1. rutile GeO2 [P42/mnm], Ag on Ge's site, charge 0, spin 1/2, about D2h symmetry, nucleus: O with 2 Ge at 1.86 to 1.90 Å and 1 Ag at 1.97 Å, 1.97 Å from the atom with the most spin, mean of 4 alike: HSE principal ¹⁷O hyperfine value (smallest in size) -11.4 MHz, principal ¹⁷O hyperfine value (middle in size) -11.6 MHz, principal ¹⁷O hyperfine value (largest in size) -33.3 MHz, core-polarization part of the isotropic ¹⁷O hyperfine coupling 5.41 MHz
2. isolated Al adatom at an Bi-alloyed A-type step edge on Al(111) (Bi in alternate edge sites): GGA-PBEsol (remark: the adatom is metastable, as it's lower once it enters or rearranges the surface; the added element's arrangement is assumed) energy at the step's foot relative to the terrace -0.538 eV
3. the aqueous cleavage of the Si-O bond of SiF2-O in the ring SiF2O(SiH2O)3 (a cluster model of SiO2) by H3PO4, 3 further explicit waters, etchant at 1 mol/L, an alternative to the lowest path found, associative path: r²SCAN-D4/SMD//B3LYP-D4 (remark: this method missed its lab check) Gibbs energy barrier at 25 °C (largest rise from the reactants or any minimum reached first) 50.2 kJ/mol
4. Si(SiH3)F2-SiH3 + HO2⁻ reaction in water (Si–Si bond oxidation, silicon cluster model), 1 explicit waters beyond the reactants, c(etchant) = 1 mol/L, multistep oxidation: ωB97M-V/SMD//B3LYP-D4 (remark: this method missed its lab check; with so few waters the barrier may be far off) gas-phase electronic part of the Gibbs energy barrier at 25 °C 9.5 kJ/mol, continuum solvation part of the Gibbs energy barrier at 25 °C 19.8 kJ/mol, zero-point part of the Gibbs energy barrier at 25 °C -3.7 kJ/mol, thermal enthalpy part of the Gibbs energy barrier at 25 °C -1.6 kJ/mol, entropic (-TΔS) part of the Gibbs energy barrier at 25 °C 3.4 kJ/mol
5. hydroxylated monoclinic HfO2(-111), with 2.3 terminal OH and 2.3 bridging OH per nm², band of the bend of OH bonded to two Hf (the 4th highest in wavenumber of 5 such; one mode per cell) at the reacting site before the step O-H* + RuCp2 → O-Ru(C5H5)* + CpH, 1.3 nm² cell: r²SCAN+rVV10 (remark: such values missed their lab check in r2SCAN+rVV10) harmonic wavenumber 721 cm-1, harmonic wavenumber with D in place of H 533 cm-1
6. interstitial Si near the interface of SiO2 on Si(001) (model 3), 0.2 Å into the amorphous SiO2 from interface 1, bonded to 2 O + 2 Si at charge +2, bonded to 1 O + 2 Si at charge 0, Fermi level at the VBM of Si, against Si: r²SCAN (remark: one site in one model; not checked against measurements) formation energy (charge +2) 3.25 eV, formation energy (charge 0) 2.30 eV
7. clean tantalum (110) surface, ordered monolayer of the carboxylic acid C7HF5O2 (R-COOH → RCOO* + ½ H2, R = pentafluorophenyl), molecular coverage 3.72 nm⁻², 2 per periodic cell: BEEF-vdW on rev-vdW-DF2 geometries (remark: this kind of calculation missed its lab check; such changes were mostly too negative; a carboxylate has bent over, and binds through its carbon too) change in work function on coating 0.22 eV
8. zinc and tin co-doped zinc blende GaN, 16.7 at.% Zn and 16.7 at.% Sn on the cation sublattice, stress-free, Ga32Zn8Sn8N48 SQS supercell, one configuration: HSE06 on r²SCAN+rVV10 geometries (remark: this method missed its lab check) calculated band gap (counting any defect levels) 1.84 eV
9. C2H4 on Al/Cu-terminated η2-CuAl(001) (axis setting b < c < a): rev-vdW-DF2 zero-point energy change on adsorption 0.03 eV, net Bader charge on the adsorbate -1.33 e, work function change on adsorption (one adsorbate per 1.23 nm²) 0.20 eV, highest harmonic wavenumber of the adsorbate 2930 cm-1
10. bare monoclinic ZrO2(-111), Br atom (bonded to 2 Zr of the surface) of reacted Br2 (split into Br (on Zr) and Br (on O and Zr)), coverage 0.75 per nm²: r²SCAN ΔSCF on r²SCAN+rVV10 geometries (remark: not checked against measurements; other products may be lower) core-level Br 3d5/2 binding-energy shift (relative to Br bonded to Br in gaseous Br2) -4.02 eV, initial-state part of the Br 3d5/2 shift (relative to Br bonded to Br in gaseous Br2) -2.04 eV, final-state (screening) part of the Br 3d5/2 shift (relative to Br bonded to Br in gaseous Br2) -1.98 eV
11. non-crystalline MgSiO3, reaction Si-O + HBr → Si-Br + H-O of one molecule with one Si-O bond, for one 1.64 Å Si–O bond chosen for a low-energy transition state, attacked Si bonded to 4 O, leaving O bonded to 1 Si and 2 Mg at 116° and 134° to that bond: r²SCAN on r²SCAN+rVV10 geometries (remark: not checked against measurements; a learned potential made the glass; other bonds change too; the search is unsure in glasses with a metal) energy of the molecule beside the bond before it reacts (relative to the free gas and the empty glass) 1.43 eV
12. P-doped silica glass (PSG, atomic P/Si = 1/8, Si32P4O74 supercell), reaction Si-O + H2S → Si-SH + H-O of one molecule with one Si-O bond, average of 3 typical bonds: r²SCAN on r²SCAN+rVV10 geometries (remark: barely checked against measurements; the glass is a bond-switching model; probably about 0.2 eV too low, to judge by coupled cluster on molecules) transition-state energy (relative to the free gas and the empty glass) 2.67 eV, activation barrier (from the molecule's lowest state beside the bond) 2.00 eV
13. Mo(CH3)3Cl2 + Al(CH3)3 → Mo(CH3)4Cl + Al(CH3)2Cl ligand-exchange transition state in the gas phase, S = 1/2 pathway: ωB97X-D3(BJ) magnitude of the imaginary frequency 79 cm-1, total Hirshfeld charge on the first reactant's atoms 0.24 e, net spin population on the first reactant's atoms 0.99
14. a-In-Zn-O (cation ratio In:Zn = 1:3), O atom (neighbours Zn at 1.91 Å (which has 4 O), Zn at 2.02 Å (5 O), In at 2.07 Å (3 O); 3.0 Å from the defect) at an O vacancy holding one H (charge -1; as H on metal; the missing O was bonded to 3 In and 1 Zn; nearest metals Zn at 1.8 Å, In at 1.9 Å, Zn at 2.0 Å, In at 2.8 Å and In at 3.7 Å): LAK on r²SCAN geometries (remark: such values missed their lab check; a learned potential made the glass; it may ionize in a larger cell; metals trap two of the electrons, and in HSE06 such forms are almost never as stable as charge +1; includes a lasting rearrangement of the glass) quadrupole coupling C_Q of ¹⁷O 5.37 MHz, field-gradient asymmetry η 0.30
15. bare Cu(111) surface, Si atom (in a molecule with no bond to the surface; bonded to C and 3 Cl) of intact adsorbed Si(nPr)Cl3, adsorbate coverage of 1.14 per nm²: PBEsol ΔSCF on r²SCAN+rVV10 geometries (remark: its lab check passed, but had no case like this; at best metastable, as a reacted form is lower; a charge-transfer final state, so the main line may lie higher) core-level Si 2p3/2 binding energy (from the Fermi level, calibrated to one measured line) 102.67 eV
16. a-Ga-Zn-O (cation ratio Ga:Zn = 1:1), O atom (bonded to 2 Ga and 1 Zn; 1.74 Å from the defect) at interstitial H (charge -1; as a hydroxyl; nearest metals Zn at 2.4 Å, Zn at 2.5 Å, Ga at 2.6 Å, Ga at 2.7 Å and Zn at 2.7 Å): r²SCAN (remark: such values missed their lab check; a learned potential made the glass; metals trap two of the electrons; includes a lasting rearrangement of the glass; the sign means little, as η is near 1) quadrupole coupling C_Q of ¹⁷O -4.46 MHz, field-gradient asymmetry η 0.91
17. (11-20) surface of α-AlF3, ligand transfer F* + Sn(acac)2 → acac* + SnF(acac), which hands acac to a top Al atom (originally bonded to 5 F), periodic surface cell, 1.39 nm² in area: rev-vdW-DF2//r²SCAN+rVV10 (remark: not checked against measurements) energy of the most strongly bound state found (relative to the separated reactants) -3.54 eV, reaction energy (from the most strongly bound state found to the separated products) 1.97 eV
18. α-quartz silicon(IV) oxide [P3221, no. 154], substitutional C on the Si site neighboring substitutional Ge on the Si site, M_tot = 1 μ_B at q = -1, M_tot = 0 μ_B at q = -2: HISS (remark: one charge is never the lowest (negative U); the same atoms are lower as another defect; such barriers missed their lab check, and real ones can be far lower) classical capture barrier from the configuration-coordinate curves (electron capture at charge -1) 0.01 eV, Marcus capture barrier (electron capture at charge -1) 0.01 eV
19. low-density amorphous InGaZnO4 (5.53 g/cm³), O atom (bonded to 1 In, 1 Ga and 1 Zn; 3.95 Å from the defect) at an O vacancy with one H 3.2 Å away (charge -1; as H on metal; the missing O was bonded to 3 In and 1 Ga; the metals nearest to the vacant site are Zn at 1.4 Å, In at 1.8 Å, In at 2.3 Å, Ga at 3.0 Å and Ga at 3.5 Å): r²SCAN (remark: such values missed their lab check; a learned potential made the glass; metals trap two of the electrons, and in HSE06 such forms are almost never as stable as charge +1; includes a lasting rearrangement of the glass) quadrupole coupling C_Q of ¹⁷O 4.69 MHz, field-gradient asymmetry η 0.05
20. a-InGaZnO (In:Ga:Zn = 2:1:3), Zn atom (with a share of the trapped electrons; neighbours O at 2.01, 2.01 and 2.12 Å; nearest metal Zn at 2.42 Å; 4.44 Å from the defect) at interstitial H (charge -1; as a hydroxyl; nearest metals Zn at 2.5 Å, Ga at 2.7 Å, Zn at 2.7 Å, In at 2.9 Å and In at 2.9 Å): r²SCAN (remark: such values missed their lab check; a learned potential made the glass; it may ionize in a larger cell; metals trap two of the electrons, and in HSE06 such forms are almost never as stable as charge +1; includes a lasting rearrangement of the glass) quadrupole coupling C_Q of ⁶⁷Zn 25.9 MHz, field-gradient asymmetry η 0.42
21. dipalladium silicide [P-62m, no. 189], one C atom captured by the Pd monovacancy, lowest-energy V_Pd site, C coordination: 2 Si + 2 Pd, incl. E_f(V_Pd), μ_C from CH4 with H2 released, μ_Pd from pure Pd: r²SCAN (remark: not checked against measurements) solution energy (without zero-point energy) 5.17 eV, solution energy (with zero-point energy) 4.59 eV
22. CuAl2 [I4/mcm], Co migration by the vacancy mechanism, starting from Co on Al's site and a vacancy of Al, whose lowest pair has Co moved to Cu's site: RPBE on r²SCAN geometries (remark: the same calculation in r2SCAN missed its lab check) activation energy of diffusion at a fixed vacancy concentration 0.58 eV
23. the gas-phase protolysis Hf(CH3O)4 + PH3 → Hf(CH3O)3(PH2) + CH3OH: PW6B95-D3(BJ)//ωB97X-D3(BJ) (remark: the same calculation in ωB97M-V missed its lab check on transition metals' reaction enthalpies) reaction enthalpy at 298 K 108.9 kJ/mol
24. protonolysis reaction WO(OH)3Cl(g) + H2O(g) → WO(OH)4(g) + HCl(g): ωB97X-D3(BJ) activation entropy at 298 K and 1 bar (from separated reactants, singlet path) -158.8 J/(mol K), zero-point contribution to the activation enthalpy (from separated reactants, singlet path) 0.2 kJ/mol